[r2SCAN+U] FeHPO4 [P21, monoclinic]: ρ = 3.54 g/cm^3, E_hull (compound itself excluded from the hull) = 38 meV atom⁻¹
[DFT (r2SCAN)] Rh3Sn [I4/mmm]: theoretical electronic band gap = 0.00 eV
[r2SCAN+rVV10] KLaO2 [R-3m]: net magnetic moment μ = 0.00 μB/atom
[DFT (r2SCAN)] VMo4AlC4 [R3m, rhombohedral], spin polarization neglected: enthalpy of formation = -0.23 eV/atom